DFT results

Q: What does r²SCAN give for monazite-type lanthanum arsenate (P2₁/c)?
A: The calculated largest Eg near the Fermi energy is 5.144 eV and the calculated highest occupied to lowest unoccupied eigenvalue gap is 5.144 eV.

Q: What does LDA give for Cl6 Po1 Rb2 (I4/m)?
A: The calculated VBM–CBM gap is 3.3 eV.

Task: estimate the LDA result for a Sc dopant on a Ti site (Sc_{Ti}) in Te4 Ti1 Zr1 (P2/m) (on 1 of 4 sublattice sites).
Answer: substitution energy E_sub -1.0 eV

Task: estimate the GGA-PBEsol result for a (110)-oriented surface of Fe1 Ga5 Ru4 (P4/mmm) (8.4 Å thick).
Answer: WF 4.8 eV

Q: What does PET-OMat-S (machine-learned potential) give for Ge4 Hf3 Ni4 Zr1 (Pm)?
A: The atomic volume is 15 Å3/atom.

Task: estimate the r²SCAN+rVV10 result for a neutral Al vacancy in a sheet of CoAlCl6 (32-atom cell) (remark: doubtful: the run may have ended in a false, metastable or unconverged electronic or spin state).
Answer: net μ_spin per cell 7 μB and maximum atom-resolved spin moment 2.894 μB

Q: What does MS-B86bl give for Sr3Al2SnO9 (P-3m1)?
A: The atomic volume is 12 Å3/atom.

Q: What does r²SCAN give for a neutral Sc vacancy in Sc6NbO12 (R-3) (38-atom cell)?
A: The mean outward relaxation of the nearest neighbours around the defect is 0.335 Å and the largest displacement of a host atom is 0.866 Å.

Q: What does MS-B86bl give for a (0001)-oriented surface of Al1 Pd2 Sc4 (R-3m) (22.0 Å thick) (remark: doubtful: the cell isn't fully relaxed)?
A: The WF is 2.6 eV.

Q: What does r²SCAN give for O8 Ti3 W1 (P2)?
A: The density of electronic states g(E) within roughly 0.4 eV on either side of the Fermi level is 0.411 states/eV per atom, the spin polarisation near the Fermi level is 70.07 %, the maximum atom-resolved spin moment is 0.970 μB and the E_mix (ref. WO₂ and TiO₂, both Pbcn) is 43.05 meV atom⁻¹.

Q: What does LDA give for a neutral O interstitial in Ti3Cu2O (P4132) (24-atom cell)?
A: The density of electronic states g(E) within roughly 0.4 eV on either side of the Fermi level is 0.855 states/eV per atom.

Task: estimate the BEEF-vdW result for a (11-20)-oriented surface of Cs1 F6 Li1 Zr1 (P312) (5.5 Å thick).
Answer: CBM depth below vacuum 2.7 eV

Q: What does r²SCAN+D3(BJ) give for a Sb dopant on a S site (Sb_{S}) (site 2 of 7) in S7 Se1 Ta1 W3 (Cm) (on 1 of 14 sublattice sites)?
A: The unit-cell edge length a is 25.60 Å, the lattice constant b is 3.239 Å, the lattice parameter c is 5.613 Å, the average nearest-neighbor distance at the 3-coordinate dopant site is 2.762 Å and the relative change in mean atomic volume is 1.963 %.

Task: estimate the N12 result for B substituting for C in GeSiCSn (I212121) (1 in 8).
Answer: calculated highest occupied to lowest unoccupied eigenvalue gap 0.000 eV

Q: What does HISS give for a (10-10)-oriented surface of Ac1 H1 O1 (R-3m) (6.0 Å thick)?
A: The calculated Eg^dir is 2.772 eV.

Q: What does r²SCAN give for a (110)-oriented surface of Nb3 Ti4 (I4/mmm) (9.2 Å thick)?
A: The WF is 4.6 eV.

Task: estimate the GGA-PBEsol result for Al2 Ba2 Ga2 S1 Se7 (Cm).
Answer: bulk elastic modulus 31 GPa

Task: estimate the GGA-PBEsol result for a (10-10)-oriented surface of Hf1 Sn1 Zr1 (P-62m) (20.0 Å thick).
Answer: WF 3.9 eV

Q: What does HSE06 give for a F dopant on a C site (F_{C}) (site 1 of 2) in C2 N3 Nb4 W1 (P3m1) (on 1 of 8 sublattice sites)?
A: The substitution energy E_sub is -2.0 eV.

Q: What does GGA-PBEsol give for the (100) surface of YPd3Au4 (I4/mmm) (4.1 Å film)?
A: The WF is 4.7 eV.

Task: estimate the r²SCAN+D3(BJ)-ATM result for neutral interstitial He (Heᵢ) in K2 Pd3 Se4 (Fddd) (36-atom supercell, elemental reference states).
Answer: defect formation enthalpy ΔHf 0.5 eV

Task: estimate the GGA-PBEsol result for the (010) surface of InGaAl2N4 (C2/m) (7.5 Å film).
Answer: WF 4.5 eV

Q: What does WC give for the (101) surface of BaAl2Te4 (P4/nbm) (5.2 Å film)?
A: The CBM depth below vacuum is 2.7 eV.

Task: estimate the r²SCAN result for a Si dopant on an In site (Si_{In}) in Ga1 In1 Sb2 (C222) (on 1 of 8 sublattice sites).
Answer: unit-cell edge length a 3.238 Å, lattice constant b 7.883 Å, lattice parameter c 7.934 Å, average nearest-neighbor distance at the 6-coordinate dopant site 2.887 Å and relative change in mean atomic volume -1.081 %